First-principles data

Calculations on RbNa2P (R3m) with r²SCAN yield a ΔEf of -0.38 eV/atom.